Simulation summary

## MgCdSi2P4 (I-4)
r²SCAN results
E_form: -0.4 eV per atom

## Sr2La2As3 (R-3m)
r2SCAN+rVV10 results
E_form: -1.5 eV per atom